Calculated properties

Ti3PtO (I4/mcm) | GGA-PBEsol | C33: 248.9 GPa | C44: 6.85 GPa | Hill-averaged Poisson ratio: 0.438
SrNi2Mg3 (P6/mmm) | GGA-PBEsol | C33: 98.96 GPa | C44: 38.89 GPa | Hill-averaged Poisson ratio: 0.262 | polycrystalline longitudinal elastic wave velocity vl: 4.938 km s⁻¹ | speed of sound (shear waves, polycrystal): 2.806 km s⁻¹ | θD^el: 341.4 K